Computed values

* gaseous Hf(OMe)4(thf)⁺, doublet, cation of: tetramethoxo(tetrahydrofuran)hafnium: ωB97X-D3(BJ) highest Hirshfeld spin density on a single methoxy group 0.94, Hirshfeld spin population on the tetrahydrofuran ligand 0.00